PBEsol predicts that Ru2NiGe2Si [P3m1] (at 6 GPa) has a volume change of -2.578 %.
r²SCAN predicts that anti-CdCl2-type cesium monoxide [R-3m] (at 2 GPa) has a volume change of -11.98 %.
PBEsol predicts that Pt4Au3Ag2Sn3 [P-3m1] (at 3 GPa) has a volume change of -1.977 %.
r²SCAN gives SrAl2SnO6 [I-42m] (at 2 GPa) a volume change of -1.091 %.